Calculated properties

Formula, Symmetry, Case, Theory, Result
β-ZrSi, Cmcm, (010) surface plane, DFT-r2SCAN, E_surf 1.82 J/m^2
MnFeCo₂, P4/mmm, -, DFT-r2SCAN, formation energy from the elements -0.20 eV per atom
BiTa3O9, P21/m, -, r²SCANh, calculated min. direct gap 4.16 eV; calculated energy gap including spin-orbit interaction 3.94 eV; mass per unit volume 8.93 g/cm3; energy above the convex hull of competing phases 15 meV atom⁻¹
Ni₂HfGa, Fm3̄m, "(110) surface plane, without spin polarization", r²SCAN+rVV10, work function φ 4.20 eV